AuCu5Ga2 (I4/mmm), neutral gallium antisite on the copper site (Ga_Cu) (next to 8 Cu and 4 Ga), 32-site supercell | optPBE-vdW | electronic density of states near the Fermi level (within about 0.4 eV): 0.298 states/eV per atom
Mg3PtAu2 (P4/mmm) | BEEF-vdW (remark: doubtful: it includes the strain energy of another functional's geometry) | E_form: -0.65 eV/atom
copper(II) aluminate (CuAl2O4) (Fd-3m), substitutional niobium impurity at the aluminum site (Nb_Al), 1 out of 8 | MACE-MPA-0 (machine-learned potential) | substitution energy E_sub: 0.96 eV
VSiSb (P4/nmm), (100) facet, slab thickness = 3.5 Å | HSE12s (remark: doubtful: it includes the strain energy of another functional's geometry) | surface formation energy: 0.98 J m⁻²
Ba2Rh3IrSn4 (P-4m2), neutral iridium interstitial (Ir_i), 30-atom supercell, elemental reference states | DFT-HSE06 (remark: doubtful: it includes the strain energy of another functional's geometry) | E_f: 1.56 eV
Al5PAsSb3 (Imm2), (010) facet, slab thickness = 4.2 Å | DFT-HSE06 | electron affinity: 3.58 eV
Hf2Pt2GaBi (I-42d), (110) facet, slab thickness = 6.7 Å | r2SCAN+D3(BJ)-ATM | surface formation energy: 1.90 J m⁻²
NaTl2AlF6 (Fm-3m) | DFT-PBEsol | bulk elastic modulus: 50 GPa